Compound	Method	Result
NbRu(101) [P4/mmm] on a lanthanum fluorosulfide (001) [P4/nmm] substrate	r²SCAN+rVV10	minimum interfacial distance 2.37 Å; potential step due to the interface dipole 0.11 eV
Pt2Te3(0001) [R-3m] on a K2Pt(111) [Fm-3m] substrate	r²SCAN+rVV10	minimum interfacial distance 3.36 Å; potential step due to the interface dipole 1.86 eV
ZrRu(100) [Pm-3m] on a RuIn3(100) [P4_2/mnm] substrate	r²SCAN+rVV10	minimum interfacial distance 2.70 Å; potential step due to the interface dipole -0.29 eV
zinc silicon arsenide (100) [I-42d] on an aluminum arsenide (100) [F-43m] substrate, fit 2	r²SCAN+rVV10	minimum distance across the interface 2.41 Å
titanium nitride (100) [Fm-3m] on a gallium oxide (100) [C2/m] substrate	r²SCAN+rVV10	minimum interfacial distance 2.09 Å; potential step due to the interface dipole -1.06 eV
silver copper sulfide (010) [Cmcm] on a carbon(100) [Fd-3m] substrate	r²SCAN+rVV10	minimum interfacial distance 1.80 Å; potential step due to the interface dipole 0.02 eV
P63/mmc Zr(0001) on Pbcn MgNb2O6(100)	r²SCAN+rVV10	minimum interfacial distance 1.96 Å; potential step due to the interface dipole 1.90 eV
iron(110) [Im-3m] on a zirconium oxysulfide (110) [P2_13] substrate	r²SCAN+rVV10	minimum interfacial distance 2.22 Å; potential step due to the interface dipole 0.66 eV
tungsten(100) [Im-3m] on a magnesium oxide (100) [Fm-3m] substrate	r²SCAN+rVV10	minimum interfacial distance 2.36 Å; potential step due to the interface dipole 2.52 eV
Ti2AlC(0001) [P6_3/mmc] on a magnesium silicon arsenide (110) [I-42d] substrate	r²SCAN+rVV10	minimum interfacial distance 2.50 Å; potential step due to the interface dipole 0.58 eV
HgIn(01-12) [R-3m] on a boron nitride (100) [F-43m] substrate	r²SCAN+rVV10	minimum interfacial distance 2.24 Å; potential step due to the interface dipole -0.45 eV
nickel subsulfide (01-12) [R32] on a magnesium chloride (0001) [P-3m1] substrate	r²SCAN+rVV10	minimum interfacial distance 2.52 Å; potential step due to the interface dipole 0.75 eV
P-6m2 LiPd(10-10) on Pnma LaYO3(100)	r²SCAN+rVV10	minimum interfacial distance 1.95 Å; potential step due to the interface dipole 1.48 eV
chromium(100) [Im-3m] on a MgRh2O4(100) [Fd-3m] substrate	r²SCAN+rVV10	minimum interfacial distance 1.91 Å; potential step due to the interface dipole -0.55 eV
lanthanum dihydride (111) [Fm-3m] on a beryllium silicon nitride (010) [Pna2_1] substrate	r²SCAN+rVV10	minimum interfacial distance 1.56 Å; potential step due to the interface dipole -1.55 eV
dimolybdenum carbide (010) [Pbcn] on a Ba2ZrO4(110) [I4/mmm] substrate	r²SCAN+rVV10	minimum interfacial distance 2.05 Å; potential step due to the interface dipole 1.48 eV